{"formula": "O dangling bond (backed by one Si) near the interface of SiO2 on Si0.75Ge0.25(110) strained to Si", "case": "5.8 angstroms inside the SiO2 (amorphous) from interface 1", "xc": "TASK", "remark": "one site in one model; shallow levels aren't counted", "stable charge across the gap of Si0.75Ge0.25 [e]": -1}
{"formula": "a Si dangling bond (backed by one Ge, one O and one Si) near the interface of HfO2/SiO2 on Si0.75Ge0.25(001) strained to Si", "case": "0.6 Å into the Si0.75Ge0.25 from interface 1, the upper (001) face of Si0.75Ge0.25 against SiO2", "xc": "r²SCAN", "remark": "one site in one model; shallow levels aren't counted", "stable charge across the gap of Si0.75Ge0.25 [e]": 0.00}